Q: What does GGA-PBE give for Ni4Pt5Al9 (P-3m1)?
A: The calculated density is 9.80 g/cc, the energy above the convex hull of competing phases is 45 meV atom⁻¹, the cohesive energy is 5.13 eV/atom and the density of states at the Fermi level is 0.39 per eV per atom.